With BEEF-vdW on rescaled rev-vdW-DF2 geometries, we obtain for Ag in place of one W atom 1.2 Å below the Si-terminated tetragonal WSi2(112) surface (Ag relaxes off the site) (remark: the same calculation in rev-vdW-DF2 missed its lab check on pure metals) a substitution energy (Ag taken from solid Ag, W returned to solid W) of 2.39 eV and a segregation energy (from the like site 5.1 Å deep, negative if this site is favored) of -1.05 eV.
Calculations on the Si-terminated Mo<sub>3</sub>Si(110) slab with one Zn atom substituted for Si in its uppermost atomic plane with r2SCAN+rVV10 on rescaled rev-vdW-DF2 geometries (remark: the same calculation in rev-vdW-DF2 missed its lab check on pure metals) yield a substitution energy (Zn taken from solid Zn, Si returned to solid Si) of 1.25 eV and a segregation energy (from the like site 3.2 Å deep, negative if this site is favored) of 0.13 eV.
With r2SCAN+rVV10 on rescaled rev-vdW-DF2 geometries, we obtain for a substitutional I impurity at a lattice site 4.2 Å beneath the (0001) surface of Ru (remark: the same calculation in rev-vdW-DF2 missed its lab check on pure metals) a substitution energy (I taken from gaseous HI minus ½ H2, Ru returned to solid Ru) of 3.89 eV.
Calculations on Ga in place of one Si atom in the top plane of the Si-terminated IrSi(011) surface (axes b < a < c) with BEEF-vdW on rescaled rev-vdW-DF2 geometries (remark: the same calculation in rev-vdW-DF2 missed its lab check on pure metals) yield a substitution energy (Ga taken from gaseous GaH3 minus 3/2 H2, Si returned to solid Si) of -1.16 eV and a segregation energy (from the like site 4.5 Å deep, negative if this site is favored) of -0.77 eV.
Calculations on one iodine atom incorporated in gamma-phase TiAl at the aluminum lattice site 2.7 Å below the (110) surface terminated by aluminum (indexing convention: 4 atoms per unit cell) with rev-vdW-DF2 (remark: this method missed its lab check on pure metals) yield a substitution energy (I taken from gaseous HI minus ½ H2, Al returned to solid Al) of 2.18 eV and a segregation energy (from the like site 5.5 Å deep, negative if this site is favored) of 0.02 eV.
With PBEsol on r2SCAN geometries, we obtain for Sn on Ta's site in amorphous Ta75Si25 (mean over sites) (remark: not checked against measurements; a learned potential made the glass) a substitution energy (against bulk Sn and bulk Ta) of 1.06 eV.
With RPBE on rescaled rev-vdW-DF2 geometries, we obtain for substitutional Ti on the Si site 3.5 Å below the Ni-terminated δ-Ni<sub>2</sub>Si(100) surface (crystal axes b, a, c in order of increasing length) (remark: the same calculation in rev-vdW-DF2 missed its lab check on pure metals; the clean slab may be magnetic) a substitution energy (Ti taken from solid Ti, Si returned to solid Si) of 0.68 eV.
With RPBE on rescaled rev-vdW-DF2 geometries, we obtain for a substitutional O impurity at a lattice site 1.8 Å beneath the (100) surface of Rh (off-site relaxation of O) (remark: the same calculation in rev-vdW-DF2 missed its lab check on pure metals; metastable, as the impurity lies over 1 eV lower away from the site) a substitution energy (O taken from gaseous H2O minus H2, Rh returned to solid Rh) of 3.99 eV and a segregation energy (from the like site 3.7 Å deep, negative if this site is favored) of 0.02 eV.
Calculations on P in place of one Ti atom 4.0 Å below the Al-terminated Al3Ti(110) surface (P relaxes off the site) with BEEF-vdW on rescaled rev-vdW-DF2 geometries (remark: the same calculation in rev-vdW-DF2 missed its lab check on pure metals) yield a substitution energy (P taken from gaseous PH3 minus 3/2 H2, Ti returned to solid Ti) of 1.65 eV.
Calculations on a substitutional Nb impurity at a lattice site 4.4 Å beneath the (110) surface of Mo with rev-vdW-DF2 (remark: this method missed its lab check on pure metals) yield a substitution energy (Nb taken from solid Nb, Mo returned to solid Mo) of -0.39 eV.
With BEEF-vdW on rescaled rev-vdW-DF2 geometries, we obtain for one Mo atom filling a single Si vacancy 3.0 Å beneath the Co/Si-terminated (100) facet of CoSi (remark: the same calculation in rev-vdW-DF2 missed its lab check on pure metals; the clean slab may be magnetic) a substitution energy (Mo taken from solid Mo, Si returned to solid Si) of 2.03 eV.
Calculations on the Cu_Al defect 2.1 Å beneath the Al/Ni-terminated (110) surface of NiAl with BEEF-vdW on rescaled rev-vdW-DF2 geometries (remark: the same calculation in rev-vdW-DF2 missed its lab check on pure metals) yield a substitution energy (Cu taken from solid Cu, Al returned to solid Al) of 1.24 eV and a segregation energy (from the like site 4.2 Å deep, negative if this site is favored) of 0.15 eV.
With r2SCAN+rVV10 on rescaled rev-vdW-DF2 geometries, we obtain for a substitutional H impurity at a lattice site 2.1 Å beneath the (111) surface of Cu (H sits at the side of the vacancy, whose formation is included) (remark: the same calculation in rev-vdW-DF2 missed its lab check on pure metals; metastable, as the impurity lies lower away from the site) a substitution energy (H taken from gaseous ½ H2, Cu returned to solid Cu) of 1.21 eV and a segregation energy (from the like site 4.1 Å deep, negative if this site is favored) of -0.12 eV.
Calculations on a substitutional Ta impurity at a lattice site 3.9 Å beneath the (100) surface of Pd with RPBE on rescaled rev-vdW-DF2 geometries (remark: the same calculation in rev-vdW-DF2 missed its lab check on pure metals) yield a substitution energy (Ta taken from solid Ta, Pd returned to solid Pd) of -3.01 eV.
Calculations on B in place of one Si atom 5.1 Å below the Si-terminated C49-TiSi2(021) surface (axes a < c < b) with r2SCAN+rVV10 on rescaled rev-vdW-DF2 geometries (remark: the same calculation in rev-vdW-DF2 missed its lab check on pure metals; the real surface would probably be partly covered by its own adatoms) yield a substitution energy (B taken from gaseous BH3 minus 3/2 H2, Si returned to solid Si) of 0.35 eV.
With RPBE on rescaled rev-vdW-DF2 geometries, we obtain for a substitutional Si impurity at a lattice site 4.6 Å beneath the (111) surface of Pt (remark: the same calculation in rev-vdW-DF2 missed its lab check on pure metals) a substitution energy (Si taken from solid Si, Pt returned to solid Pt) of -1.34 eV.
Calculations on the Ag_Nb defect 4.1 Å beneath the Si-terminated (10-12) surface of NbSi<sub>2</sub> with r2SCAN+rVV10 on rescaled rev-vdW-DF2 geometries (remark: the same calculation in rev-vdW-DF2 missed its lab check on pure metals) yield a substitution energy (Ag taken from solid Ag, Nb returned to solid Nb) of 3.88 eV.
With BEEF-vdW on rescaled rev-vdW-DF2 geometries, we obtain for C in place of one Ir atom 4.6 Å below the stepped Ir(211) surface (C relaxes off the site) (remark: the same calculation in rev-vdW-DF2 missed its lab check on pure metals) a substitution energy (C taken from gaseous CH4 minus 2 H2, Ir returned to solid Ir) of 4.25 eV.
Calculations on Br in place of one N atom 2.1 Å below the TiN(100) surface with rev-vdW-DF2 (remark: this method missed its lab check on pure metals; run without spin, though it may be magnetic) yield a substitution energy (Br taken from gaseous HBr minus ½ H2, N returned to gaseous NH3 minus 3/2 H2) of 6.84 eV and a segregation energy (from the like site 4.3 Å deep, negative if this site is favored) of 0.37 eV.
With RPBE on rescaled rev-vdW-DF2 geometries, we obtain for the Si-terminated NiSi<sub>2</sub>(111) slab with one Ni atom substituted for Si in its uppermost atomic plane (off-site relaxation of Ni) (remark: the same calculation in rev-vdW-DF2 missed its lab check on pure metals) a substitution energy (Ni taken from ferromagnetic solid Ni, Si returned to solid Si) of 0.45 eV and a segregation energy (from the like site 4.6 Å deep, negative if this site is favored) of 0.86 eV.
Calculations on Al in place of one Ru atom 2.1 Å below the Al/Ru-terminated RuAl(110) surface with rev-vdW-DF2 (remark: this method missed its lab check on pure metals) yield a substitution energy (Al taken from solid Al, Ru returned to solid Ru) of -0.36 eV and a segregation energy (from the like site 4.2 Å deep, negative if this site is favored) of -0.66 eV.
With BEEF-vdW on rescaled rev-vdW-DF2 geometries, we obtain for I in place of one Ti atom 5.1 Å below the Si/Ti-terminated Ti5Si3(0001) surface (I relaxes off the site) (remark: the same calculation in rev-vdW-DF2 missed its lab check on pure metals; a whole plane shifted sideways, so it may depend on the slab's size) a substitution energy (I taken from gaseous HI minus ½ H2, Ti returned to solid Ti) of 3.84 eV.
Calculations on the Mo_Ta defect 4.0 Å beneath the Al-terminated (110) surface of Al<sub>3</sub>Ta with r2SCAN+rVV10 on rescaled rev-vdW-DF2 geometries (remark: the same calculation in rev-vdW-DF2 missed its lab check on pure metals) yield a substitution energy (Mo taken from solid Mo, Ta returned to solid Ta) of 0.00 eV.
With BEEF-vdW on rescaled rev-vdW-DF2 geometries, we obtain for the S_Al defect 4.3 Å beneath the Al/Rh-terminated (110) surface of RhAl (remark: the same calculation in rev-vdW-DF2 missed its lab check on pure metals) a substitution energy (S taken from gaseous H2S minus H2, Al returned to solid Al) of 3.93 eV.
Calculations on one In atom filling a single Sc vacancy 0.2 Å beneath the Al/Sc-terminated (111) facet of Al<sub>3</sub>Sc (off-site relaxation of In) with rev-vdW-DF2 (remark: this method missed its lab check on pure metals) yield a substitution energy (In taken from gaseous InH3 minus 3/2 H2, Sc returned to solid Sc) of -0.66 eV and a segregation energy (from the like site 4.9 Å deep, negative if this site is favored) of -2.00 eV.
Calculations on the Ni_Ru defect 2.2 Å beneath the CsCl-type RuSi(110) surface with mixed Ru/Si termination with RPBE on rescaled rev-vdW-DF2 geometries (remark: the same calculation in rev-vdW-DF2 missed its lab check on pure metals) yield a substitution energy (Ni taken from ferromagnetic solid Ni, Ru returned to solid Ru) of 0.65 eV and a segregation energy (from the like site 4.2 Å deep, negative if this site is favored) of -0.36 eV.
With RPBE on rescaled rev-vdW-DF2 geometries, we obtain for the Ni_Si defect 2.1 Å beneath the Sc-terminated (010) surface of ScSi (axes c < a < b) (remark: the same calculation in rev-vdW-DF2 missed its lab check on pure metals) a substitution energy (Ni taken from ferromagnetic solid Ni, Si returned to solid Si) of 0.52 eV.
Calculations on Br in place of one Si atom in the top plane of the Si-terminated TaSi2(10-12) surface (Br relaxes off the site) with RPBE on rescaled rev-vdW-DF2 geometries (remark: the same calculation in rev-vdW-DF2 missed its lab check on pure metals) yield a substitution energy (Br taken from gaseous HBr minus ½ H2, Si returned to solid Si) of -0.54 eV and a segregation energy (from the like site 4.2 Å deep, negative if this site is favored) of -4.58 eV.
With r2SCAN+rVV10 on rescaled rev-vdW-DF2 geometries, we obtain for N in place of one Si atom in the top plane of the Mo/Si-terminated tetragonal MoSi2(110) surface (off-site relaxation of N) (remark: the same calculation in rev-vdW-DF2 missed its lab check on pure metals) a substitution energy (N taken from gaseous NH3 minus 3/2 H2, Si returned to solid Si) of 1.66 eV and a segregation energy (from the like site 4.5 Å deep, negative if this site is favored) of -2.56 eV.
Calculations on La on W's site in amorphous WN (mean over sites) with RPBE on r2SCAN geometries (remark: not checked against measurements; a learned potential made the glass) yield a substitution energy (against bulk La and bulk W) of -0.90 eV.
Calculations on one H-for-Al substitution 2.3 Å deep in θ-CuAl<sub>2</sub>(001) with Al termination (H sits at the side of the vacancy, whose formation is included) with r2SCAN+rVV10 on rescaled rev-vdW-DF2 geometries (remark: the same calculation in rev-vdW-DF2 missed its lab check on pure metals) yield a substitution energy (H taken from gaseous ½ H2, Al returned to solid Al) of 1.22 eV and a segregation energy (from the like site 4.7 Å deep, negative if this site is favored) of -0.21 eV.
Calculations on Br in place of one Si atom in the top plane of the Si-terminated ZrSi2(021) surface (axes c < a < b, Br relaxes off the site) with BEEF-vdW on rescaled rev-vdW-DF2 geometries (remark: the same calculation in rev-vdW-DF2 missed its lab check on pure metals) yield a substitution energy (Br taken from gaseous HBr minus ½ H2, Si returned to solid Si) of -1.88 eV and a segregation energy (from the like site 5.6 Å deep, negative if this site is favored) of -4.52 eV.